Simulation summary

Rb2Sm2US6 (C2/m) was studied in r²SCAN+rVV10, where its magnitude of the U spin magnetic moment with spin-orbit coupling, excluding 4f moments equals 1.77 μ_B.